Calculated properties

crystal	symmetry	system	theory	remark	result
Ru(0001) on HfO2(−111) (baddeleyite structure)	-	-	r2SCAN+rVV10	this method failed a lab check: a work of adhesion's change between two substrates	interfacial work of separation 1.54 J m⁻²; work of adhesion Wad (at most 2γ_metal) 1.54 J m⁻²; wetting angle 122 deg
Pm-3m YZn(110) on a P42/mnm CrO2(110) substrate	-	-	r2SCAN+rVV10	-	interfacial work of separation 4.65 J m⁻²; shortest interatomic distance across the interface 2.07 Å; Φ(YZn) − Φ(CrO2) -2.32 eV
Pnnm FeAs2(010) on R-3c Al2O3(01-12)	-	-	r2SCAN+rVV10 with HSE06 band edges	-	valence band offset ΔEv (positive if lower in Al2O3) 2.35 eV; conduction band offset ΔEc (positive if lower in Al2O3) -4.53 eV
I4/mcm SrS2(100) on P63/mmc SrCuAs(0001), fit 3	-	-	r2SCAN+rVV10 with HSE06 band edges	-	valence band offset ΔEv (positive if lower in SrCuAs) -1.60 eV; conduction band offset ΔEc (positive if lower in SrCuAs) 0.247 eV
Pm-3n W(100) on a Fm-3m TaN(100) substrate	-	-	r2SCAN+rVV10	-	interfacial work of separation 3.80 J m⁻²; shortest interatomic distance across the interface 2.12 Å; Φ(W) − Φ(TaN) 2.09 eV
P21 Te2O5(001) on a P-3m1 La2O3(0001) substrate	-	-	r2SCAN+rVV10	-	interfacial work of separation 0.890 J m⁻²; shortest interatomic distance across the interface 1.95 Å; interface dipole (ID) 0.869 eV
Pnma MoGe2(100) on a P21/c La2SiO5(010) substrate	-	-	r2SCAN+rVV10	this method failed a lab check: work of separation	interfacial work of separation 0.897 J m⁻²
BiTeI/MoSe2 bilayer	-	-	r2SCAN+rVV10	-	binding energy Eb 13.3 meV/Å^2; vdW gap width 3.62 Å; interfacial dipole shift -0.0143 eV
GaSb/In0.5Al0.5As0.875Sb0.125 heterojunction (substrate: GaSb(001))	-	-	HSE06+SOC	-	conduction band offset ΔEc (positive if lower in GaSb) -0.311 eV; valence band offset ΔEv (positive if lower in In0.5Al0.5As0.875Sb0.125) 0.591 eV; theoretical Eg(GaSb) 0.589 eV; theoretical Eg(In0.5Al0.5As0.875Sb0.125) 0.869 eV
Fm-3m Au(111) on Fdd2 Ag2O3(010), fit 2	-	-	r2SCAN+rVV10 with HSE06 band edges	this method failed a lab check: a barrier's change between two metals on one substrate	n-type Schottky barrier 0.592 eV; p-type Schottky barrier 1.11 eV
D03 triiron silicide(331) surface	-	-	r2SCAN	-	surface energy per unit area 2.3 J m⁻²
Hf2Sn intermetallic	P63/mmc, no. 194	partner: Cu(111)	r2SCAN	-	r2SCAN work of adhesion to Cu(111) 2.50 J m⁻²; Wad/W_coh with Cu(111) (r2SCAN) 0.798
1L GaSe supported on Cd(0001)	-	-	r2SCAN+rVV10 with HSE06 band edges	this method failed a lab check: a barrier's change between two contacts, against spectra	n-type Schottky barrier 0.504 eV; p-type Schottky barrier 2.48 eV
monolayer ZrNCl on Os(0001)	-	-	r2SCAN+rVV10 with HSE06 band edges	this method failed a lab check: a barrier's change between two contacts, against spectra	n-type Schottky barrier 0.364 eV; p-type Schottky barrier 2.52 eV
In0.125Ga0.875As/In0.25Al0.375Ga0.375As on InP(001)	-	-	HSE06+SOC	-	conduction band offset ΔEc (positive if lower in In0.125Ga0.875As) 0.315 eV; valence band offset ΔEv (positive if lower in In0.25Al0.375Ga0.375As) 0.254 eV; theoretical Eg(In0.125Ga0.875As) 0.616 eV; theoretical Eg(In0.25Al0.375Ga0.375As) 1.19 eV
I-42d SiO2(001) on R-3m NaLuS2(10-14)	-	-	r2SCAN+rVV10 with HSE06 band edges	-	valence band offset ΔEv (positive if lower in NaLuS2) -3.52 eV; conduction band offset ΔEc (positive if lower in NaLuS2) 1.06 eV
Pm-3m LaPd3(111) on I4/mmm Ba2HfS4(001)	-	-	r2SCAN+rVV10	-	shortest interatomic distance across the interface 2.52 Å; interface dipole (ID) 0.632 eV
P63/mmc SrIn2P2(0001) with a Pbcn Mo2C(101) overlayer	-	-	r2SCAN+rVV10 with HSE06 band edges	this method failed a lab check: a barrier's change between two metals on one substrate	n-type Schottky barrier 0.807 eV; p-type Schottky barrier 0.196 eV
Si0.96875Sn0.03125/Si0.5Ge0.5 heterojunction (substrate: Si0.84375Ge0.15625(001))	-	-	HSE06+SOC	-	conduction band offset ΔEc (positive if lower in Si0.96875Sn0.03125) 0.213 eV; valence band offset ΔEv (positive if lower in Si0.5Ge0.5) -0.381 eV; theoretical Eg(Si0.96875Sn0.03125) 1.03 eV; theoretical Eg(Si0.5Ge0.5) 0.858 eV
P63/mmc Re(10-11) on a P2/c YTaO4(001) substrate	-	-	r2SCAN+rVV10	this method failed a lab check: work of separation	interfacial work of separation 1.90 J m⁻²
SrFI/MoSe2 bilayer	-	-	r2SCAN+rVV10 with HSE06 band edges	this method failed a lab check: barrier for holes	valence band offset ΔEv (positive if lower in SrFI) 1.62 eV
GaN/In0.1875Al0.625Ga0.1875N on GaN(10−10)	-	-	HSE06+SOC	-	conduction band offset ΔEc (positive if lower in GaN) 0.137 eV; theoretical Eg(GaN) 3.22 eV; theoretical Eg(In0.1875Al0.625Ga0.1875N) 3.64 eV
film of I4/m CsAgO(110) on P-3m1 TiS2(0001)	-	-	r2SCAN+rVV10 with HSE06 band edges	-	valence band offset ΔEv (positive if lower in TiS2) -0.391 eV; conduction band offset ΔEc (positive if lower in TiS2) 1.73 eV
film of Fm-3m Mg2Ge(111) on R3m InGaZnO4(11-20)	-	-	r2SCAN+rVV10 with HSE06 band edges	-	valence band offset ΔEv (positive if lower in InGaZnO4) 3.04 eV; conduction band offset ΔEc (positive if lower in InGaZnO4) 0.472 eV